formula, symmetry, case, theory, result
CuMg(SeO4)2, P21/c, -, r2SCAN and HSE06, static permittivity 6.6
CaScO(AsO4), C2/c, conduction electrons, r2SCAN + SOC, highest power factor over relaxation time (300 K) 2.9 ×10¹⁰ W/(m K² s); highest power factor over relaxation time (600 K) 7.9 ×10¹⁰ W/(m K² s); highest power factor over relaxation time (900 K) 14 ×10¹⁰ W/(m K² s)